Formula	Case	Theory	Result
second intermediate of Ti–O bond scission in Ti(OH)F$_{2}$–OTi(OH)$_{3}$ (TiO$_{2}$ cluster model) by aqueous H$_{2}$O$_{2}$ with an unbroken O–O bond	3 further explicit waters, etchant at 1 mol/L, a path on which the metal first binds the new group; at this point: with the bond whole and a new group other than water on the metal	ωB97M-V/SMD//B3LYP-D4	Wiberg bond index of the Ti–O bond to the leaving group 0.76; central Ti atomic charge (IAO) 1.52 e; partial charge on the leaving oxygen from intrinsic atomic orbital analysis -0.72 e
intermediate formed during F⁻-induced Ti–O scission of the TiO$_{2}$ model cluster Ti(OH)$_{3}$-OTi(OH)$_{3}$ in water	6 further explicit waters, etchant at 1 mol/L, a path on which the metal first binds the new group; at this point: with the bond whole and a new group other than water on the metal	ωB97M-V/SMD//B3LYP-D4	Wiberg bond index of the Ti–O bond to the leaving group 1.13; central Ti atomic charge (IAO) 1.53 e; partial charge on the leaving oxygen from intrinsic atomic orbital analysis -0.75 e; Wiberg bond index (WBI) for the new Ti-F bond 0.70
the intermediate in the aqueous cleavage of the Ti-O bond of Ti(OH)3-OTi(OH)3 (a cluster model of TiO2) by HF	3 further explicit waters, etchant at 1 mol/L, a path on which the metal first binds the new group; at this point: with the bond whole and a new group other than water on the metal	ωB97M-V/SMD//B3LYP-D4	Wiberg bond index of the Ti–O bond to the leaving group 0.83; central Ti atomic charge (IAO) 1.52 e; partial charge on the leaving oxygen from intrinsic atomic orbital analysis -0.75 e; Wiberg bond index (WBI) for the new Ti-F bond 0.66